Simulation summary

compound  space group  theory  result
magnesium beryllium hydride (MgBeH4)  Cmcm, orthorhombic  hybrid DFT (HSE06)  calculated minimum direct band gap 4.64 eV
radium strontium iodide (RaSr2I6)  P-31m, trigonal  r²SCAN+rVV10  net magnetization 0.00 μB/atom